First-principles data

MACE-MPA-0 (machine-learned potential) run on Au1 Hf1 Hg1 Li3 (P3m1, No. 156) (remark: doubtful: the cell and its end members may not have kept one structure) finished: energy of mixing from HfAu4Hg and HfLi4Hg in the C2/m structure = -241.9 meV/atom